DFT results

Task: estimate the r2SCAN result for Sb on Hf's site in Hf (P63/mmc) (remark: not checked against measurements).
Answer: E<sub>sol</sub>(Sb) vs. bulk Sb -0.96 eV

Task: estimate the HSE06 on r2SCAN+rVV10 geometries result for monoclinic (P21/c) ZrO2 with Gd on 12.5% of the cation sites and compensating vacancies on 3.12% of the O sites (clamped to the polar phase's (001) plane at 0% biaxial strain, in its own lowest orientation, one quasi-random Zr28Gd4O62 cell) (remark: not checked against measurements; a more distorted form of the stress-free polar phase is lower).
Answer: relative energy (polar Pca2_1 film = 0) -39.5 meV per formula unit